Computed values

monoclinic Ti4S3O3 (space group C2) by LDA (remark: doubtful: it includes the strain energy of another functional's geometry) -> heat of formation -2.3 eV/atom
tetragonal Y3In2Al (space group P4/mmm) by HSE06 -> lowest Γ-point phonon frequency excluding acoustic modes (imaginary reported as negative) 68.62 cm-1
tetragonal Hg2SnGeP4 (space group I-4) by SevenNet-0 (machine-learned potential) -> Hill-averaged shear modulus GH 19.26 GPa, Young's modulus (Voigt–Reuss–Hill average) 52.33 GPa, elastic stiffness c11 84.74 GPa, elastic stiffness c12 50.30 GPa, elastic stiffness c13 51.19 GPa, elastic stiffness c33 79.56 GPa
orthorhombic AgAuSn8 (space group C222), +1% (100) biaxial strain by r²SCAN+SOC -> calculated band gap Eg 0.0 eV
rhombohedral AuZn2Ga (space group R3m) by HSE06 -> volume per atom 18 Å3/atom
Pt3Ag (space group P-6m2) by WC -> calculated band gap Eg 0.0 eV
orthorhombic AlB2N3 (space group Cmc2_1), under 12 GPa by r²SCAN+D3(BJ) -> volume per atom 7 Å3/atom
trigonal Mn2NiPt9 (space group P-3m1), +2.4% (0001) biaxial strain by PBEsol (remark: without LO-TO splitting) -> highest phonon wavenumber at q = 0 (without LO–TO splitting) 219 cm-1